First-principles data

Crystal	Space group	Theory	Result
PtCu₆Ag intermetallic	P4/mmm	r2SCAN meta-GGA	interband ε2 (3 eV) 8.8; interband ε2 (5 eV) 5.4
ScHfZrAl intermetallic	Pmmm	r2SCAN meta-GGA	interband ε2 (3 eV) 11; interband ε2 (5 eV) 5.6
strontium iridium oxide (Sr₂IrO₄)	I4/mmm	r2SCAN meta-GGA	interband ε2 (0.5 eV) 0.61; interband ε2 (0.75 eV) 0.21; interband ε2 (1 eV) 0.07; interband ε2 (1.25 eV) 0.02; interband ε2 (1.5 eV) 0.04; interband ε2 (2 eV) 0.16
yttrium hafnium nitride (Y₅Hf₃N₈)	R3̄m	r2SCAN meta-GGA	interband ε2 (0.5 eV) 9.3; interband ε2 (0.75 eV) 2.5; interband ε2 (1 eV) 1.3; interband ε2 (1.25 eV) 0.79; interband ε2 (1.5 eV) 0.54; interband ε2 (2 eV) 0.28
Mg₁₄ZrZn intermetallic	P6̄m2	r2SCAN meta-GGA	interband ε2 (3 eV) 7.6; interband ε2 (5 eV) 1.2
Ta3Nb8	C2/m	r2SCAN meta-GGA	interband ε2 (3 eV) 19; interband ε2 (5 eV) 25
Hf2ZrSn	P4/mmm	r2SCAN meta-GGA	interband ε2 (0.5 eV) 69; interband ε2 (0.75 eV) 52; interband ε2 (1 eV) 45; interband ε2 (1.25 eV) 37; interband ε2 (1.5 eV) 30; interband ε2 (2 eV) 12
Zn₄GaAl₄ intermetallic	I4/mmm	r2SCAN meta-GGA	interband ε2 (3 eV) 8.6; interband ε2 (5 eV) 1.3
neptunium rhodium hydride (NpRh₃H)	Pm3̄m	r2SCAN meta-GGA	interband ε2 (0.5 eV) 63; interband ε2 (0.75 eV) 41; interband ε2 (1 eV) 36; interband ε2 (1.25 eV) 21; interband ε2 (1.5 eV) 19; interband ε2 (2 eV) 16
MgRuCuGa	Pmmm	r2SCAN meta-GGA	interband ε2 (0.5 eV) 27; interband ε2 (0.75 eV) 31; interband ε2 (1 eV) 26; interband ε2 (1.25 eV) 22; interband ε2 (1.5 eV) 16; interband ε2 (2 eV) 8.5
calcium copper fluoride (CaCuF₆)	R3̄m	r2SCAN meta-GGA	interband ε2 (3 eV) 3.4; interband ε2 (5 eV) 1.3
CaRuGa₄ intermetallic	Pmma	r2SCAN meta-GGA	interband ε2 (0.5 eV) 46; interband ε2 (0.75 eV) 23; interband ε2 (1 eV) 16; interband ε2 (1.25 eV) 17; interband ε2 (1.5 eV) 18; interband ε2 (2 eV) 19
Ti₃CAsN	P3̄m1	r2SCAN meta-GGA	interband ε2 (3 eV) 12; interband ε2 (5 eV) 8.6
Ca₂Au₆In intermetallic	P3̄m1	r2SCAN meta-GGA	interband ε2 (3 eV) 4.9; interband ε2 (5 eV) 5.9
Mg₄RhAu intermetallic	C2/m	r2SCAN meta-GGA	interband ε2 (3 eV) 12; interband ε2 (5 eV) 3.3
yttrium magnesium telluride (Y₆Mg₂₃Te)	Fm3̄m	r2SCAN meta-GGA	interband ε2 (3 eV) 8.6; interband ε2 (5 eV) 2.8
gold niobium selenide (AuNb₂Se₆)	C2/m	r2SCAN+rVV10	interband ε2 (3 eV) 8.8; interband ε2 (5 eV) 11
Y₄TeSe₂S	P2/m	r2SCAN meta-GGA	interband ε2 (0.5 eV) 79; interband ε2 (0.75 eV) 26; interband ε2 (1 eV) 11; interband ε2 (1.25 eV) 10; interband ε2 (1.5 eV) 18; interband ε2 (2 eV) 7.7
palladium indium phosphide (Pd₆In₂P)	P6̄2m	r2SCAN meta-GGA	interband ε2 (3 eV) 9.0; interband ε2 (5 eV) 6.3
Y2IrInC	P4/mmm	r2SCAN meta-GGA	interband ε2 (3 eV) 11; interband ε2 (5 eV) 5.4
Zr₂Ir₃Ga intermetallic	P6₃/mmc	r2SCAN meta-GGA	interband ε2 (0.5 eV) 80; interband ε2 (0.75 eV) 53; interband ε2 (1 eV) 35; interband ε2 (1.25 eV) 41; interband ε2 (1.5 eV) 38; interband ε2 (2 eV) 23
Ni₄Rh₄Pt intermetallic	I4/mmm	r2SCAN meta-GGA	interband ε2 (3 eV) 14; interband ε2 (5 eV) 5.3
nickel indium germanide (Ni₂InGe)	P2₁/m	r2SCAN meta-GGA	interband ε2 (0.5 eV) 39; interband ε2 (0.75 eV) 36; interband ε2 (1 eV) 27; interband ε2 (1.25 eV) 20; interband ε2 (1.5 eV) 18; interband ε2 (2 eV) 14
PdAu₃Al₂ intermetallic	C2/m	r2SCAN meta-GGA	interband ε2 (3 eV) 9.6; interband ε2 (5 eV) 5.5
YCu₂Sb₂O₄Se₂	I4/mmm	r2SCAN+rVV10	interband ε2 (3 eV) 4.9; interband ε2 (5 eV) 5.8
Ba2Pt6ZnGe	C2/m	r2SCAN meta-GGA	interband ε2 (0.5 eV) 40; interband ε2 (0.75 eV) 33; interband ε2 (1 eV) 21; interband ε2 (1.25 eV) 19; interband ε2 (1.5 eV) 20; interband ε2 (2 eV) 21
calcium rhodium germanide (Ca₃Rh₄Ge₄)	Immm	r2SCAN meta-GGA	interband ε2 (3 eV) 8.6; interband ε2 (5 eV) 4.7
Au₆Zn₅ intermetallic	Immm	r2SCAN meta-GGA	interband ε2 (3 eV) 7.9; interband ε2 (5 eV) 3.8
Rh2AuAl8	C2/m	r2SCAN meta-GGA	interband ε2 (3 eV) 22; interband ε2 (5 eV) 9.4
BaTl4	C2/m	r2SCAN meta-GGA	interband ε2 (0.5 eV) 85; interband ε2 (0.75 eV) 68; interband ε2 (1 eV) 46; interband ε2 (1.25 eV) 37; interband ε2 (1.5 eV) 31; interband ε2 (2 eV) 23
MoNiPdPt intermetallic	P4mm	r2SCAN meta-GGA	interband ε2 (0.5 eV) 82; interband ε2 (0.75 eV) 84; interband ε2 (1 eV) 78; interband ε2 (1.25 eV) 44; interband ε2 (1.5 eV) 34; interband ε2 (2 eV) 28
SrRuPdSn₂ intermetallic	P4/nmm	r2SCAN meta-GGA	interband ε2 (3 eV) 7.2; interband ε2 (5 eV) 7.6